DFT results

| Formula | Case | Theory | Remark | Segregation energy E_seg (zero: solute substituting in bulk NiSi, negative: bound) [eV] |
|---|---|---|---|---|
| Co substituting for Ni at the (011) twin boundary in MnP-type NiSi | substituting on the most open Ni site, one solute atom per 0.66 nm² | r²SCAN | not checked against measurements | 0.18 |